Calculated properties

When the gas-phase reaction HfCpCl3 + cyclo[NHSiH2NHSiH2] → Hf(NHSiH2NHSiH2Cl)CpCl2 (second reactant: a molecular model of a silazane ring of two Si; surface modeled: silicon nitride) is calculated with ωB97X-D3(BJ) (remark: the new group bends back onto the metal, which a surface may not allow), the Hf···Cl distance for the cleaved bond in the product is 5.45 Å, the Mayer bond order of the broken Hf-Cl bond in the product is 0.00, the r(Hf–N) for the bond formed in the product is 2.07 Å, the Mayer bond order of the product's new hafnium–nitrogen bond is 1.01, the r(Si–Cl) for the bond formed in the product is 2.07 Å and the Mayer bond order of the product's new silicon–chlorine bond is 1.11.
We ran ωB97X-D3(BJ) on the gas-phase insertion HfCl4 + SiF2 → Hf(SiClF2)Cl3 (remark: the bond is only partly broken in the product) and found that its Hf···Cl distance for the cleaved bond in the product is 2.69 Å, its Mayer bond order of the broken Hf-Cl bond in the product is 0.42, its r(Hf–Si) for the bond formed in the product is 2.65 Å, its Mayer bond order of the product's new hafnium–silicon bond is 0.84, its r(Si–Cl) for the bond formed in the product is 2.19 Å and its Mayer bond order of the product's new silicon–chlorine bond is 0.86.
We ran ωB97X-D3(BJ) on the gas-phase reaction HfCl4 + H2O2 → Hf(OOH)Cl3 + HCl and found that its Hf–Cl bond distance (reacting bond, first reactant) is 2.31 Å, its MBO of the reacting Hf–Cl bond in reactant 1 is 1.17, its Hf partial charge in the first reactant (Hirshfeld scheme) is 0.66 e, its separation between the H and O atoms of the second reactant's reacting bond is 0.97 Å and its Mayer bond order of the reacting H-O bond in the second reactant is 0.98.
When the reactant complex of the gas-phase abstraction HfCl4 + SiCl3 → HfCl3 + SiCl4 (doublet) is calculated with ωB97X-D3(BJ), the hafnium–chlorine distance for the bond that the reaction cleaves is 2.33 Å, the Mayer bond order of the reaction's scissile Hf–Cl bond is 1.12, the Si-Cl bond distance (bond that forms during the reaction) is 3.34 Å and the Mayer bond order of the new Si–Cl bond made by the reaction is 0.04.
When gaseous HfCl2Br2 (name: dibromodichlorohafnium) is calculated with ωB97X-D3(BJ), the hafnium–chlorine distance (centre to ligand) is 2.312 Å, the hafnium–bromine distance (centre to ligand) is 2.458 Å, the bromine–hafnium–bromine angle is 109 degrees, the angle subtended at Hf by Br and Cl is 110 degrees and the chlorine–hafnium–chlorine angle is 109 degrees.
When gaseous HfCl3(OtBu) is calculated with PBE0-D3(BJ), the R(Hf-Cl), central atom-ligand is 2.328 Å, the R(Hf-O), central atom-ligand is 1.855 Å, the q(Hf) of the central atom, IAO is 1.31 e and the QTAIM charge on the central Hf is 2.49 e.
When the insertion reaction HfCl4 + SiCl2 → Hf(SiCl3)Cl3 in the gas phase is calculated with ωB97X-D3(BJ), the Hf–Cl bond distance (reacting bond, first reactant) is 2.31 Å, the MBO of the reacting Hf–Cl bond in reactant 1 is 1.17 and the Hf partial charge in the first reactant (Hirshfeld scheme) is 0.66 e.
We ran ωB97X-D3(BJ) on the gas-phase reaction HfCl4 + cyclo[NHSiH2NHSiH2] → Hf(NHSiH2NHSiH2Cl)Cl3 (second reactant: a molecular model of a silazane ring of two Si; surface modeled: silicon nitride) (remark: the new group bends back onto the metal, which a surface may not allow) and found that its Hf···Cl distance for the cleaved bond in the product is 5.40 Å, its Mayer bond order of the broken Hf-Cl bond in the product is 0.00, its r(Hf–N) for the bond formed in the product is 2.04 Å, its Mayer bond order of the product's new hafnium–nitrogen bond is 1.05, its r(Si–Cl) for the bond formed in the product is 2.06 Å and its Mayer bond order of the product's new silicon–chlorine bond is 1.15.
When gaseous HfCl2Br (name: bromodichlorohafnium) is calculated with ωB97X-D3(BJ), the hafnium–chlorine distance (centre to ligand) is 2.324 Å, the r(Hf-Br) is 2.471 Å, the angle subtended at Hf by Br and Cl is 120 degrees and the chlorine–hafnium–chlorine angle is 120 degrees.
We ran ωB97X-D3(BJ) on the transition state for the gas-phase abstraction reaction HfCl4 + SiH3 → HfCl3 + SiH3Cl (on the doublet surface) and found that its length of the Hf-Cl bond being cleaved is 2.76 Å, its Mayer bond order for the Hf-Cl bond being cleaved is 0.30, its interatomic distance R(Si-Cl) of the incipient bond is 2.10 Å and its Mayer bond order of the forming Si-Cl bond is 0.96.
We ran ωB97X-D3(BJ) on the reactant complex of the gas-phase reaction HfCp2Cl2 + Si(NH2)3 → HfCp2Cl + SiCl(NH2)3 (doublet; second reactant: a molecular model of a K centre, which is a threefold Si with an unpaired electron; surface modeled: silicon nitride) and found that its hafnium–chlorine distance for the bond that the reaction cleaves is 2.52 Å, its Mayer bond order of the reaction's scissile Hf–Cl bond is 0.81, its Si-Cl bond distance (bond that forms during the reaction) is 3.01 Å and its Mayer bond order of the new Si–Cl bond made by the reaction is 0.09.
We ran ωB97X-D3(BJ) on gaseous HfCl(OH)2⁺ (singlet, cation of: chlorodihydroxohafnium) and found that its r(Hf-Cl) is 2.288 Å, its hafnium–oxygen distance (centre to ligand) is 1.863 Å, its narrowest Cl–Hf–O angle is 112 degrees, its largest Cl–Hf–O bond angle is 113 degrees and its oxygen–hafnium–oxygen angle is 114 degrees.
When gaseous HfCl3(OiPr) is calculated with PBE0-D3(BJ), the R(Hf-Cl), central atom-ligand is 2.328 Å, the R(Hf-O), central atom-ligand is 1.857 Å, the q(Hf) of the central atom, IAO is 1.32 e and the QTAIM charge on the central Hf is 2.49 e.
We ran ωB97X-D3(BJ) on the gas-phase reaction HfCl4 + Si(OH)2(OSiH3)2 → Hf(OSi(OH)(OSiH3)2)Cl3 + HCl (second reactant: a molecular model of a geminal silanol; surface modeled: silica) and found that its Hf–Cl bond distance (reacting bond, first reactant) is 2.31 Å, its MBO of the reacting Hf–Cl bond in reactant 1 is 1.17, its Hf partial charge in the first reactant (Hirshfeld scheme) is 0.66 e, its separation between the H and O atoms of the second reactant's reacting bond is 0.96 Å and its Mayer bond order of the reacting H-O bond in the second reactant is 0.93.
We ran ωB97X-D3(BJ) on gaseous HfCl(OEt)⁺ (doublet, cation of: chloro(ethoxo)hafnium) and found that its r(Hf-Cl) is 2.264 Å, its r(Hf-O) is 1.819 Å and its angle subtended at Hf by Cl and O is 111 degrees.
We ran ωB97X-D3(BJ) on the HfCl4 + C6H5OH → Hf(OC6H5)Cl3 + HCl transition state (gas phase) (singlet path; second reactant: a molecular model of a phenolic hydroxyl; surface modeled: an oxidised carbon mask, or a resist) and found that its length of the Hf-Cl bond being cleaved is 2.73 Å, its Mayer bond order for the Hf-Cl bond being cleaved is 0.42, its length of the H-O bond being cleaved is 1.38 Å, its Mayer bond order for the H-O bond being cleaved is 0.23, its interatomic distance R(Hf-O) of the incipient bond is 2.03 Å and its Mayer bond order of the forming Hf-O bond is 0.75.